DFT results

Within HSE06 hybrid DFT, triclinic GaAuTe₃ (space group #2) (remark: doubtful: it includes the strain energy of another functional's geometry) is found to have an E_form of -0.17 eV per atom.

Cl substituting for O (site 2 of 5) in LuScHfO5 (space group Cmc21) (1 in 20) was studied in DFT (PBEsol) (remark: doubtful: two programs disagree under PBEsol), where its substitutional energy equals 4.62 eV.

Neutral antisite Si on the C sublattice (SiC) in hexagonal Zr₄C₂SiSn (space group #187) (32-atom host supercell) was studied in DFT (PBEsol), where its mean density of states in a window of roughly ±0.4 eV centred on E_F equals 0.356 states/eV per atom.

Within r2SCAN meta-GGA, the (101̄0) surface plane of rhombohedral Al₂Mo₃W₃ (space group #155) (6.0 Å thick) is found to have a mean nearest-neighbour distance of 2.531 Å, a geometric slab thickness excluding atomic radii of 4.620 Å and a shortest interatomic distance of 2.452 Å.